gas-phase reaction PH2Br → PH + HBr by ωB97M(2)//ωB97M-V (remark: not checked against measurements; the products need a change of spin) → one-step enthalpy of the transition state relative to the reactants at 298 K 294.0 kJ mol⁻¹
gas-phase reaction Rh(C5Me5)(cod) + NH3 → Rh(NH2)(cod) + C5Me5H, cod: 1,5-cyclooctadiene by r2SCAN-D4//PBE0-D3(BJ) (remark: not checked against measurements; the saddle lies below the separated products; the barrier from the reactants' complex may be much higher) → one-step activation enthalpy at 298 K relative to the separated reactants 154.7 kJ mol⁻¹
gas-phase reaction GaCl2(NEt2) → GaHCl2 + EtN=CHMe by ωB97M(2)//PBE0-D3(BJ) (remark: not checked against measurements) → one-step enthalpy of the transition state relative to the reactants at 298 K 161.7 kJ mol⁻¹
gas-phase reaction SiBr3N(CH3)2 → CH3NCH2 + SiHBr3 by optB88-vdW//PBE0-D3(BJ) (remark: the same calculation in ωB97M-V missed its lab check on main-group barriers) → Eyring activation enthalpy at 298 K (single step) 273.2 kJ mol⁻¹
gas-phase reaction RhCp(CO)2 + H2 → RhH(CO)2 + CpH by CCSD(T)//PBE0-D3(BJ) (remark: not checked against measurements; the saddle lies below the separated products; oxidative addition wasn't searched) → one-step activation enthalpy at 298 K relative to the separated reactants 160.7 kJ mol⁻¹
gas-phase reaction Rh(MeCp)(C2H4)2 + NH3 → Rh(NH2)(C2H4)2 + MeCpH by CCSD(T)//PBE0-D3(BJ) (remark: not checked against measurements; the saddle lies below the separated products; the barrier from the reactants' complex may be much higher) → one-step activation enthalpy at 298 K relative to the separated reactants 167.1 kJ mol⁻¹
gas-phase reaction Se(OtBu)2 + NH3 → Se(NH2)(OtBu) + tBuOH by ωB97M-V (remark: not checked against measurements; the barrier from the reactants' complex may be much higher) → one-step activation enthalpy at 298 K relative to the separated reactants 151.2 kJ mol⁻¹, single-step activation free energy from separated reactants at 298 K and 1 bar 198 kJ mol⁻¹, single-step activation free energy from separated reactants at 500 K and 1 bar 230 kJ mol⁻¹, single-step activation free energy from separated reactants at 700 K and 1 bar 261 kJ mol⁻¹, entropy of activation at 298 K and 1 bar (elementary step, from separated reactants) -157 J/(mol K)
gas-phase reaction SiEt(NMe2)3 → SiH(NMe2)3 + C2H4 by ωB97M-V//PBE0-D3(BJ) (remark: not checked against measurements) → one-step enthalpy of the transition state relative to the reactants at 298 K 361.8 kJ mol⁻¹, one-step Gibbs energy of the transition state relative to the reactants at 298 K and 1 bar 370 kJ mol⁻¹, one-step Gibbs energy of the transition state relative to the reactants at 500 K and 1 bar 376 kJ mol⁻¹, one-step Gibbs energy of the transition state relative to the reactants at 700 K and 1 bar 381 kJ mol⁻¹